Simulation summary

crystal  space group  case  method  remark  result
ScNi4As2  P42/mnm, tetragonal  relaxed using the r2SCAN functional  HSE06 + Boltzmann transport with a constant mean free path  not checked against measurements  relative resistivity change in a transverse magnetic field (orbital effect, averaged over three axes, B times mean free path of 100 T nm) 2.7 %; relative resistivity change in a transverse magnetic field (orbital effect, averaged over three axes, B times mean free path of 1000 T nm) 57 %; orbital Δρ/ρ (B ∥ I, three-axis average, Bℓ = 100 T nm) 1.1 %; orbital Δρ/ρ (B ∥ I, three-axis average, Bℓ = 1000 T nm) 20 %
decomposition of surface-bound CH2CO to surface-bound CH2C and oxygen adatom on Ir(111)  -  -  RPBE//rev-vdW-DF2  not checked against measurements  reaction energy at infinite separation of the adsorbed species -0.15 eV
a shorted capacitor of tetragonal (P4mm) PbTiO3 (001) between RuO2-ended SrRuO3(001) electrodes  -  13 cation planes thick, ending in PbO, cubic perovskite SrRuO3 strained to fit the film, abrupt single-domain model  r2SCAN+rVV10  this method missed its lab check; a band edge is near the Fermi level in r2SCAN+rVV10, so carriers may spill into the film; includes any change in the interface's bonding  Δφ_Bn on switching P from pointing toward the electrode to pointing away from it 1.06 eV; change in electron barrier height on polarisation reversal (away from the electrode minus towards it, rescaled to a thick film) 1.74 eV; effective screening length λ_eff 0.084 Å
polar orthorhombic (Pca21) HfO2 with Ti on 12.5% of the cation sites  -  stress-free, one quasi-random Hf28Ti4O64 cell, single domain, axis 1 the long one and 3 along the polarization as counted from fluorite  DFT (LDA)  not checked against measurements  e31 piezoelectric coefficient -1.89 C/m²; e32 piezoelectric coefficient -1.64 C/m²; e15 piezoelectric coefficient -0.33 C/m²; e24 piezoelectric coefficient 0.82 C/m²
tetragonal (P42/nmc) HfO2 with Al on 12.5% of the cation sites and compensating vacancies on 3.12% of the O sites, with the dopants filling adjacent cation planes in turn, normal to the polar phase's b axis  -  stress-free, Hf28Al4O62 cell  HSE06 on r2SCAN+rVV10 geometries  the same calculation in r2SCAN+rVV10 missed its lab check  relative energy with respect to the ferroelectric Pca2_1 phase -6.9 meV per formula unit
cleavage of the Si–O bond in Si(CH3)2F-OSiH3, a molecular model of low-k organosilicate glass, by the F⁻ ion in water  -  microsolvated by 3 extra waters, 1 mol/L etchant, associative route  LC-ωPBE-D3(BJ)/SMD//B3LYP-D4  this method missed its lab check  G_rel of the reactant complex (RC) at 25 °C, with the infinitely separated reactants set to zero 43.0 kJ/mol; ΔG_TS1 relative to the sum of the isolated reactants (Si–F bond making, T = 25 °C) 58.7 kJ/mol; ΔG(separated reactants → intermediate adduct) at 25 °C 46.3 kJ/mol; Gibbs energy of the Si–O cleavage transition state (TS2) at 25 °C measured from the reactants at infinite separation 82.9 kJ/mol; ΔG of the product complex vs. separated reactants (25 °C) 58.2 kJ/mol
clean (2 × 1) Si(001) surface  -  band of the bend of GeH bonded to three Si (2 modes per cell) at the reacting site after the step AsH3(g) → AsH2* + H* (at the two atoms of one dimer (bare Si and bare Ge)), simulation cell of 2.4 nm²  rev-vdW-DF2  the product may have lower forms  harmonic vibrational frequency (intensity-weighted average) 543 1/cm
Ru(0001), with a quarter layer of O in hcp hollows (2×2)  -  C atom (bonded to O and Ru, and to 3 Ru of the surface; one of 3 alike) of intact adsorbed tricarbonyl(2,3-dimethylbutadiene)ruthenium, coverage 0.99 per nm²  r2SCAN ΔSCF on r2SCAN+rVV10 geometries  not checked against measurements; at best metastable, as a reacted form is lower  C 1s XPS chemical shift vs. C bonded to O and Ru in the free Ru(dmbd)(CO)3 molecule, corrected by adding the bare surface's work function -2.34 eV; initial-state part of the C 1s shift (relative to C bonded to O and Ru in gaseous Ru(dmbd)(CO)3, after adding the adsorbate-free surface's work function) 0.80 eV; final-state (screening) part of the C 1s shift (relative to C bonded to O and Ru in gaseous Ru(dmbd)(CO)3, after adding the adsorbate-free surface's work function) -3.14 eV
YF3 surface with (010) orientation  -  top Y atom (originally bonded to 8 F) carrying 1 H (the surface has 1 F fewer), cell area 1.66 nm²  r2SCAN+rVV10  -  net Bader charge on the Y atom 2.37 e; distance the Y atom is displaced outwards -0.01 Å; d_min(Y–surface) 2.22 Å; number of surface atoms still bonded to the Y atom 7
wurtzite GaN  P63mc, hexagonal  lithium–silicon complex (Li_Ga–Si_Ga), charge -1, Cs symmetry, local vibrational mode: the highest of 5 found about its light atoms, mainly a stretch of N-Si  DFT-r2SCAN  further local modes may be missing  change in harmonic wavenumber when the defect's silicon-28 atom is replaced by silicon-30 -6.6 1/cm; harmonic ¹⁴N → ¹⁵N isotope shift for an N atom 1.72 Å from the defect Si atom -20.7 1/cm
monoclinic HfO2  P21/c, monoclinic  titanium interstitial, net spin moment: 1 μB for charge -1, 0 μB for charge -2  DD-r2SCAN  such barriers missed their lab check, and real ones can be far lower  classical electron capture barrier at charge -1 from the configuration coordinate diagram 0.02 eV; Marcus barrier for electron capture in charge state -1 0.02 eV
beta-Si3N4  P63/m  interstitial C, net spin 2 μB at charge 0 and 1 μB at charge -1  DD-r2SCAN  such barriers missed their lab check, and real ones can be far lower  classical activation energy for hole capture at charge -1, from the CC diagram 0.97 eV; Marcus-theory energy barrier to hole capture, initial charge -1 0.41 eV
one Mo atom on free-standing graphene with a divacancy whose 4 rim atoms each carry one H  -  -  RPBE on r2SCAN+rVV10 geometries  not checked against measurements; a lower state that displaces an atom of the sheet isn't counted  barrier to cross the sheet from its most stable binding site 3.48 eV
bare Cu(111)  -  N atom (in C2H6N; bonded to 2 C, and to 2 Cu of the surface) of the adsorbed product of the step SiMe3* → SiMe2* + Me* (earlier: SiMe3(NMe2) dissociates at its bond to NMe2), coverage 1.14 per nm²  r2SCAN+rVV10  the product may have lower forms  bonded N–C distance 1.46 Å; shortest N(adsorbate)–Cu(surface) bond length 2.00 Å; N-Cu bond length to surface (max) 2.03 Å; height h above the top non-H atom of the adsorbate-free slab 1.7 Å
amorphous In-Zn oxide (In:Zn = 1:5)  -  Zn atom (bonded to 4 O; 3.73 Å from the defect) at an O vacancy holding two H (charge 0; as two H on metals; the missing O was bonded to 3 In; nearest metals In at 2.0 Å, In at 2.3 Å, In at 2.8 Å, Zn at 3.5 Å and Zn at 3.6 Å)  DFT-r2SCAN  such values missed their lab check; a learned potential made the glass  nuclear quadrupole coupling constant C_Q of ⁶⁷Zn -17.2 MHz; η (EFG) 0.42
Fe(CO)2 → Fe(CO) + CO (gas phase)  -  -  CCSD(T)//ωB97X-D3(BJ)  not checked against measurements; some of this molecule's thresholds have a large triples correction; spin-contaminated; a ground state's spin is unsure  bond dissociation energy at 0 K 1.65 eV
W(110)/a-HfO2/W(110)  -  model's 7 O atoms bonded to three Hf and one W in the amorphous HfO2 in a stack  PBEsol on r2SCAN geometries  atoms' shifts narrowly missed their lab check; one small model of the interface; the stack has a lower, rebuilt form; the shift's zero is unsure by a few tenths of an eV  average initial-state O 1s core-level shift relative to the mean line in amorphous HfO2 3 to 5.5 Å from the metal 0.40 eV; lowest initial-state O 1s chemical shift referenced to the mean peak position in amorphous HfO2 between 3 and 5.5 Å from the metal 0.29 eV; highest O 1s binding energy shift in the initial-state approximation, relative to the average binding energy in amorphous HfO2 at 3–5.5 Å from the metal 0.62 eV
gas-phase dissociative ionization e⁻ + AlMe(Me-amd) → AlMe + Me-amd⁺ (rearranged) + 2 e⁻  -  Me-amd: N,N'-dimethylacetamidinato  r2SCAN-D4//ωB97X-D3(BJ)  not checked against measurements  thermochemical onset at 0 K 11.79 eV
methylated a-SiO2 slab modeling SiOCH, bearing 2.8 Si-CH3 groups and 1.4 OH groups per nm²  -  reaction [CHO2]* + Ru(tmm)(CO)3 → [CHO2]Ru(tmm)(CO)2* + CO (Ru(tmm)(CO)3 = tricarbonyl(trimethylenemethane)ruthenium) at a full inhibitor layer of HCOOH (bound by HCOOH + OH* → CHO2* + H2O; 1.4 per nm²), supercell area of 1.45 nm²  optB88-vdW//r2SCAN+rVV10  not checked against measurements; an unconfirmed saddle; one patch of a glass that a learned potential made; the slab may have a lower form  transition-state energy referenced to the reactants at infinite separation 1.19 eV; E_a from the adsorbed state 1.84 eV
CoAl  Pm-3m, cubic  free-standing 1.26 nm diameter [111] nanowire, wire stoichiometry Al27Co27, 54 atoms in the 1D unit cell  DFT-PBEsol  not checked against measurements  excess energy with respect to bulk at 0 K 0.612 eV per atom; surface excess energy based on nominal area at 0 K 2.74 J/m^2
AlEt3 adsorbed on bare α-Al2O3(0001)  -  coverage 0.73 per nm², intact  rev-vdW-DF2//r2SCAN+rVV10  not checked against measurements; counts from the monomer, though the vapour can be largely dimers; at best metastable, as a reacted form is lower in r2SCAN+rVV10  adsorption energy E_ads (negative = exothermic) -2.56 eV
bond scission in adsorbed HfNBr2 yielding HfBr2* + N* on the Hf/N termination of HfN(100)  -  -  harmonic transition-state theory on rev-vdW-DF2  this method missed its lab check on barriers; the program warned about an electronic state  log10 k_f(200 °C) in s⁻¹ -20.2; log10 k_f(300 °C) in s⁻¹ -14.4; log10 k_f(400 °C) in s⁻¹ -10.4; log10 of the reverse reaction rate per site in s⁻¹ at unit coverages and 300 °C 6.9
TiN(113)  Fm-3m, cubic  unreconstructed, vicinal to N-terminated (111), second most stable step-edge termination (PBEsol, mid-range chemical potentials), lowest-coordinated atom 3-fold Ti, deficit of 1.3 N atoms per period relative to bulk plus terraces  RPBE on rescaled PBEsol geometries  not checked against measurements  surface energy (chemical potentials midway between the pure elements' limits) 2.29 J/m^2
bixbyite In2O3(111) with a bridging hydroxyl coverage of 3.4 OH/nm²  -  reaction OH* + MeSO3H → O3SMe* + H2O (surface group's replacement), surface supercell of 1.78 nm²  transition-state theory on HSE06-D3(BJ)//r2SCAN+rVV10  not checked against measurements; a barrierless path may exist; a higher saddle may lie on the way; a lower path may exist; the product isn't quite the equation's; the products lie above the transition state; the saddle covers only a later part of the step  log10 of the rate constant in s⁻¹ from the start of the path at 100 °C 10.9; log10 of the rate constant in s⁻¹ from the start of the path at 200 °C 11.3; log10 of the rate constant in s⁻¹ from the start of the path at 300 °C 11.6; log10 of the rate constant in s⁻¹ from the start of the path at 400 °C 11.8
[ZnCl2(H2O)2](aq)  -  tetrahedral shape, 2S + 1 = 1  ωB97M-V/SMD//B3LYP-D4 with no outer waters  -  E_HOMO -10.239 eV; LUMO eigenvalue (state may have diffuse character) 0.691 eV; solvation energy from a continuum solvent model -141.6 kJ/mol; dipole moment μ 13.58 D
Ga2O3 (amorphous)  -  O atom (bonded to 3 Ga; 3.53 Å from the defect) at an O vacancy (charge +2; the missing O was bonded to 4 Ga; nearest metals Ga at 1.9 Å, Ga at 2.1 Å, Ga at 2.4 Å, Ga at 2.6 Å and Ga at 3.1 Å)  LAK on r2SCAN geometries  such values missed their lab check; a learned potential made the glass  C_Q (e²qQ/h) of ¹⁷O 5.75 MHz
isolated neutral Li–Li atom pair  -  lowest electronic state obtained, classical binary collision, repulsive part of the potential only, energy in the centre-of-mass frame  scalar-relativistic MP2  not checked against measurements; less sure, as one determinant describes the pair poorly  σ_MT(E = 100 eV) 0.607 Å²; σ_MT(E = 300 eV) 0.213 Å²; σ_MT(E = 1000 eV) 0.0491 Å²
free-standing (001) slab of polar orthorhombic (Pca21) Hf0.5Zr0.5O2 with 2 cation layers  -  polar axis along c, alternating Hf and Zr planes, 1 OH⁻ adsorbed on the positive surface and 1 H⁺ on the negative surface per 26 Å² cell  HSE06 on r2SCAN+rVV10 geometries  not checked against measurements; it may have no barrier to the lower form; sensitive to the arrangement of H; only metastable; the k-mesh can miss a band edge  EA (bulk band edge, positive polar face) 1.99 eV; EA (bulk band edge, negative polar face) 1.62 eV
gas-phase dissociative electron attachment e⁻ + Mo(CO)4(CNMe) → Mo(CO)4 + CNMe⁻ (as loosely held pieces)  -  CNMe: methyl isocyanide  PBE0-D3(BJ)//ωB97X-D3(BJ)  not checked against measurements  thermochemical onset at 0 K 2.20 eV
gas-phase dissociation MgCp(NHMe) → Mg(NHMe) + Cp  -  -  r2SCAN-D4//ωB97X-D3(BJ)  not checked against measurements  bond dissociation energy at 0 K 3.40 eV
(132) twin boundary in TiSi2 with the C54 structure  -  axes labelled so that a < b < c  PBEsol + Landauer transport  the same calculation in r2SCAN missed its lab check on pure metals' clean boundaries  specific resistance 2.19 fΩ m²; electron reflection coefficient R (mean) 57.8 %; Landauer–Büttiker conductance per unit area 0.2640 ×10¹⁵ S/m²
SiCl3I adsorbed on Si-terminated hexagonal MoSi2(10-11)  -  -  rev-vdW-DF2  -  r(Cl–Si) within the adsorbate 2.04 Å; r(Si–I) within the adsorbate 2.44 Å